Computed values

Calculations on the reaction Ga(CF3COO)2* + F* + CF3COOH(g) → Ga(CF3COO)3* + HF(g) at a top Ga atom (originally bonded to 5 F) on GaF3(01-12) surface at its five-coordinated site (2.01 nm² cell) with RPBE//r²SCAN+rVV10 (remark: not checked against measurements; a state may be metastable) yield a ΔE_rxn for the ligand-uptake step of 1.75 eV.
With r2SCAN, we obtain for F at the Σ13 symmetric tilt grain boundary of bcc W with boundary plane (510) and tilt axis [001] (substituting for W 1.4 Å from the boundary plane, one solute atom per 0.77 nm²) (remark: this method missed its lab check) a ΔE_seg (bulk W substitutional reference, negative = exothermic segregation) of -2.15 eV.
With r2SCAN, we obtain for Au interstitial at the 90° Shockley partial dislocation in cubic Si (#227) (Burgers vector 1/6⟨112⟩, line along ⟨110⟩, glide plane (111), core structure: glide set, with the double-period reconstruction, one defect per 15.4 Å of line) a distance between gold and its closest atom in the bulk, charge +1 of 2.45 Å and a Löwdin charge of Au in the bulk, charge state +1 of 0.77 e.
Calculations on a Cl atom (bonded to 2 Zn of the surface) of reacted HCl (split into Cl (on Zn) and H (on O)) on fluorinated wurtzite-phase ZnO(10-10) carrying 11.9 F/nm² (coverage 0.75 per nm²) with PBEsol ΔSCF on r²SCAN+rVV10 geometries (remark: not checked against measurements; the surface is metastable, as it has a lower form; other products may be lower) yield a Cl 2p3/2 binding energy shift relative to Cl bonded to H in gas-phase HCl of -1.75 eV.
With r²SCAN+rVV10, we obtain for the band of the bend of OH bonded to two Zn (mixed with the bend of OH bonded to Ga; the higher in wavenumber of 2 such; one mode per cell) at the reacting site before the step O-H* + O-SiH3* → (O)2SiH2* + H2 (earlier: SiH3(NiPr2) binds at O-H and loses NiPr2 as HNiPr2) on amorphous InGaZnO4 with a surface OH density of 6.9 nm⁻² (1.2 nm² cell) (remark: not checked against measurements; one small patch, and a learned potential made the glass) an integrated IR absorption intensity per cell, polarised along the surface normal of 5.3 km/mol.
Calculations on a Mg–C defect pair (Mg_Si–C_i) in 4H-SiC (4H polytype, charge -1, spin 1/2, on the quasi-cubic site of Si, about Cs symmetry, nucleus: Mg with 5 C at 2.05 to 2.22 Å, part of the defect, 2.22 Å from the atom with the most spin) with DD-PBE0 on HSE06 geometries (remark: the isotropic part lacks core polarization) yield an isotropic hyperfine constant a(²⁵Mg) of 0.86 MHz and an axial component b of the ²⁵Mg hyperfine tensor (A_∥ = A_iso + 2b) of 0.10 MHz.
With r²SCAN on r²SCAN+rVV10 geometries, we obtain for the reaction Na-O + H2 → Na-H + H-O of one molecule with one Na-O bond in glassy Na2Si2O5 (at one 2.24 Å bond picked as typical, with the attacked Na bonded to 5 O, and the leaving O to 1 Si and 3 Na at angles of 86°, 116° and 120° to the bond) (remark: the same calculation in r2SCAN+rVV10 missed its lab check on reaction energies; a learned potential made the glass; other bonds change too; the search is unsure in glasses with a metal; the attacked bond doesn't fully break; includes a lasting rearrangement of the glass) an energy of reaction from the separated gas molecule and glass, negative when energetically favored of 1.56 eV.
With r²SCAN on HSE06 geometries, we obtain for an Y–Y defect pair (Y_La–Y_La) in A-La2O3 (charge -1, spin 1/2, about C1 symmetry, nucleus: La with 7 O at 2.31 to 2.77 Å, 6.65 Å from the atom with the most spin) (remark: the defect's images may have set the spin's place) a spin-up minus spin-down electron count in the atom's Voronoi cell of 0.007 electrons.